Simulation summary

A C atom (in a molecule with no bond to the surface; bonded to 2 H, C and Ga; one of 3 alike) of intact adsorbed GaEt3 on Ru(0001) fully covered with fcc-site H (coverage 0.99 per nm²) was studied in r²SCAN on r²SCAN+rVV10 geometries, where its ground-state Bader charge of C equals -0.36 e, its Bader charge of C with the core hole (hole charge included) equals -1.15 e and its screening electrons gained by the adsorbate with the core hole (Bader count, which overstates charge transfer) equals 0.23.